DFT results

Calculations on KSc3O5 (C2/m) with r2SCAN+rVV10 yield a calculated smallest valence-to-conduction band separation at the same k-point of 3.46 eV. Calculations on CaFe3C (Pm-3m) with r2SCAN yield a ρ of 5.44 g/cc, an energy above the lowest-energy combination of other phases of 464 meV atom⁻¹, a cohesion energy of 4.37 eV per atom and a DOS at E_F of 0.46 per eV per atom. Calculations on V2Mo4N7 (P6_3mc, No. 186) with r2SCAN yield a G of 246 GPa and an E of 601 GPa. With r2SCAN+rVV10, we obtain for La9C48O8 (P-3m1, No. 164) a ρ of 4.53 g/cc, an energy above the lowest-energy combination of other phases of 86 meV atom⁻¹, a cohesion energy of 7.38 eV per atom and a DOS at E_F of 0.17 per eV per atom.